Formula & Case & Theory & Remark & net Mo GPC at 100 °C [atoms/nm²] \\
\hline
thermal ALD of Mo on Mo(321) using sequential pulses of Cp2MoH2, O$_2$ and H$_2$ & doses: 10 Pa for 2 s then 100 Pa for 10 s then 100 Pa for 10 s, with 5 s purges & a mean-field microkinetic model on rev-vdW-DF2 (worse than guessing on published processes) & this model missed its lab check; every site acts as a step edge in the model; the precursor already loosens a ligand as it lands; the model has no sink for the precursor's carbon, so any that stays limits growth; saturation is unsure, as dense layers rebuild the surface; self-limited growth, with solid MoO2 favoured; the cycles swing, perhaps falsely, and their mean is taken & 0.60 \\